## (0001)-oriented α-Al₂O₃ with a hydroxylated surface (15.3 bridging OH sites/nm²), band of the symmetric Mo-F stretch of F bonded to Mo (one mode per cell) at the reacting site before the step O-H* + (O)2MoF4* → (O)3MoF3* + HF (earlier: MoF6 binds at O-H and loses F as HF, then the grafted group loses F as HF to another O-H), cell area 1.4 nm²
r2SCAN+rVV10 results
remark: less sure, as it couples to atoms that were held
relative contribution of the named vibration to the band: 52 %

## (1̄11) facet of monoclinic HfO₂ hydroxylated to 2.3 terminal and 2.3 bridging OH sites per nm², band of the Hf-O stretch of OH bonded to Hf (mixed with the torsion of OH bonded to Hf; one mode per cell) at the reacting site before the step OH* + CF3COOH → O2CCF3* + H2O, cell area 1.3 nm²
r2SCAN+rVV10 results
relative contribution of the named vibration to the band: 75 %

## α-cristobalite SiO₂(101) surface with 4.9 single silanol groups per nm², band of the symmetric Si-C stretch of CH3 bonded to Si (mixed with the symmetric Si-O stretch of O bonded to two Si; one mode per cell) at the reacting site before the step O-SiMe3* + ZrCp(NMe2)3 → O-Zr(C5H5)(NMe2)2* + SiMe3(NMe2) (earlier: SiMe3(NMe2) binds at O-H and loses NMe2 as HNMe2), cell area 1.6 nm²
r2SCAN+rVV10 results
remark: less sure, as it couples to atoms that were held
relative contribution of the named vibration to the band: 72 %

## bare Mo(110), band of the skeletal bend at CH bonded to two C and two Mo (mixed with the bend of CH bonded to two C and two Mo; the higher in wavenumber of 2 such; one mode per cell) at the reacting site before the step C5H5* → C5H4* + H* (earlier: Cp is adsorbed alone), 1.1 nm² cell
r2SCAN+rVV10 results
relative contribution of the named vibration to the band: 43 %

## Si(001)-2×1 with adsorbed H on all spectator sites, band of the rock of GeH3 bonded to Sn (2 modes per cell) at the reacting site after the step Ge2H6(g) → GeH3* + GeH3* (at the two atoms of one dimer (bare Si and bare Sn)), cell area 2.4 nm²
r2SCAN+rVV10 results
remark: the product may have lower forms
relative contribution of the named vibration to the band: 77 %

## Ru(0001), with a quarter layer of O in hcp hollows (2×2), band of the rock of CH3 bonded to C (mixed with the twist of CH2 bonded to C and Zn; the highest in wavenumber of 4 such; one mode per cell) at the reacting site after the step ZnEt2 → ZnEt* + Et*, 1.0 nm² cell
r2SCAN+rVV10 results
remark: the product may have lower forms
relative contribution of the named vibration to the band: 46 %

## amorphous InGaZnO4 with 6.9 OH per nm², band of the antisymmetric deformation of SiH3 bonded to O (mixed with the bend of OH bonded to Ga and In; the higher in wavenumber of 2 such; one mode per cell) at the reacting site after the step O-H* + SiH3(NiPr2) → O-SiH3* + HNiPr2, 1.2 nm² cell
r2SCAN+rVV10 results
remark: one small patch, and a learned potential made the glass; the product may have lower forms
relative contribution of the named vibration to the band: 53 %

## (2×2)-O/Ir(111), 0.25 ML in fcc hollow sites, band of the umbrella of CH3 bonded to C (mixed with the C-C stretch of CH bonded to two C and Ru; bend of CH bonded to two C and Ru; one mode per cell) at the reacting site after the step Ru(EtCp)2 → C14H17Ru* + H* (Ru(EtCp)2 dissociates at a C-H bond of an ethyl's CH3), cell area 1.0 nm²
r2SCAN+rVV10 results
remark: the product may have lower forms
relative contribution of the named vibration to the band: 52 %

## bare W(110), band of the up-and-down vibration of H bonded to three W (mixed with the in-plane vibration of H bonded to three W; one mode per cell) at the reacting site after the step aniline → NHPh* + H* (aniline dissociates at a bond to H), 1.1 nm² cell
r2SCAN+rVV10 results
remark: the product may have lower forms
relative contribution of the named vibration to the band: 51 %

## amorphous Si₃N₄ with surface NH₂ (4.3 nm⁻²) and NH (4.3 nm⁻²), band of the antisymmetric Hf-Cl stretch of Cl bonded to Hf (mixed with the Hf-N stretch of NH2 bonded to Hf and Si; one mode per cell) at the reacting site after the step N-H* + HfCl4 → N-HfCl3* + HCl, cell area 1.2 nm²
r2SCAN+rVV10 results
remark: one small patch, and a learned potential made the glass; the product may have lower forms; less sure, as it couples to atoms that were held
relative contribution of the named vibration to the band: 54 %

## Si₀.₅Ge₀.₅(100) decorated with OH on each dimer's Si atom and H on its Ge atom, zigzag along the row, band of the bend of GeH bonded to three Si (2 modes per cell) at the reacting site after the step O-H* + MoO2Cl2 → O-MoO2Cl* + HCl, cell area 1.2 nm²
r2SCAN+rVV10 results
remark: one random arrangement of the alloy; the product may have lower forms
relative contribution of the named vibration to the band: 70 %

## pristine Al(111), band of the rock of CH3 bonded to N (the highest in wavenumber of 3 such; one mode per cell) at the reacting site before the step SiMe3* → SiMe2* + Me* (earlier: SiMe3(NMe2) dissociates at its bond to NMe2), cell area 1.1 nm²
r2SCAN+rVV10 results
relative contribution of the named vibration to the band: 78 %

## hydroxylated TiO₂ (anatase) (001), terminal OH density 4.7/nm², band of the bend of OH bonded to Ti (mixed with the Ti-O stretch of OH bonded to Ti; the 4th highest in wavenumber of 4 such; one mode per cell), cell area 1.3 nm²
r2SCAN+rVV10 results
remark: the real surface's full reconstruction is left out; less sure, as it couples to atoms that were held
relative contribution of the named vibration to the band: 45 %

## pristine Cu(111), band of the skeletal bend at CH bonded to two C and Ru (mixed with the antisymmetric Ru-C stretch of CH bonded to two C and Ru; 2 modes per cell) at the reacting site after the step RuCp2 → Ru(C5H5)* + C5H5*, cell area 0.9 nm²
r2SCAN+rVV10 results
remark: the product may have lower forms
relative contribution of the named vibration to the band: 66 %